compound & symmetry & functional & result \\
\hline
Mo2Nb3W2 & R-3m & PET-OMAD-S (machine-learned potential) & shear modulus (VRH average) 72.94 GPa; Young's modulus (Voigt–Reuss–Hill average) 197.1 GPa; elastic constant C11 313.8 GPa; elastic constant C12 170.4 GPa; elastic constant C13 179.6 GPa; elastic constant C33 301.8 GPa \\
AlCo3Ni2 & P3m1 & PET-OMat-S (machine-learned potential) & shear modulus (VRH average) 85.73 GPa; Young's modulus (Voigt–Reuss–Hill average) 219.8 GPa; elastic constant C11 279.5 GPa; elastic constant C12 118.9 GPa; elastic constant C13 94.80 GPa; elastic constant C33 339.3 GPa \\
PbSn5Te6 & P-31m & PET-OMat-S (machine-learned potential) & shear modulus (VRH average) 17.51 GPa; Young's modulus (Voigt–Reuss–Hill average) 45.11 GPa; ω_max(Γ) of the simulation cell 121.1 1/cm; enthalpy of mixing ΔH_mix from the P63/mmc end members PbTe and SnTe 1.488 meV per atom; Poisson's ratio from the Hill-averaged bulk and shear moduli 0.288; aggregate compressional wave velocity VP 3.034 km s⁻¹ \\
AgO4Se & P-1 & MACE-MPA-0 (machine-learned potential) & shear modulus (VRH average) 9.86 GPa; Young's modulus (Voigt–Reuss–Hill average) 24.93 GPa; Poisson's ratio from the Hill-averaged bulk and shear moduli 0.264; aggregate compressional wave velocity VP 2.734 km s⁻¹; shear sound speed (polycrystalline) 1.548 km s⁻¹; Debye temperature (elastic) 199.8 K \\
Ag2HgSnS2Se2 & Fmm2 & LDA & shear modulus (VRH average) 15.44 GPa; Young's modulus (Voigt–Reuss–Hill average) 42.82 GPa; Poisson's ratio from the Hill-averaged bulk and shear moduli 0.386; aggregate compressional wave velocity VP 3.630 km s⁻¹; shear sound speed (polycrystalline) 1.563 km s⁻¹; Debye temperature (elastic) 180.2 K \\
LiNiScSi & F-43m & PET-OMat-S (machine-learned potential) & shear modulus (VRH average) 75.87 GPa; Young's modulus (Voigt–Reuss–Hill average) 186.6 GPa; elastic constant C11 198.3 GPa; elastic constant C12 73.54 GPa; elastic constant C44 86.48 GPa; Poisson's ratio from the Hill-averaged bulk and shear moduli 0.230 \\
InN4ScY2 & P4/mmm & PBEsol & shear modulus (VRH average) 121.1 GPa; Young's modulus (Voigt–Reuss–Hill average) 295.7 GPa; elastic constant C11 330.2 GPa; elastic constant C12 99.91 GPa; elastic constant C13 96.86 GPa; elastic constant C33 342.2 GPa \\
GaMg2NaO4 & I-42m & PBEsol & shear modulus (VRH average) 31.79 GPa; Young's modulus (Voigt–Reuss–Hill average) 85.80 GPa; elastic constant C11 166.8 GPa; elastic constant C12 81.82 GPa; elastic constant C13 96.29 GPa \\